HSE06 on r²SCAN geometries gives an O atom (bonded to 2 In, 1 Ga and 1 Zn at 1.85 to 2.19 Å) in a-InGaZnO₄ cooled at a rate of 3 × 10¹² K/s (non-defective cell, melt-quench realization 4) (remark: such values missed their lab check; a learned potential made the glass; the sign means little, as η is near 1) a ¹⁷O quadrupolar coupling constant C_Q of -2.61 MHz.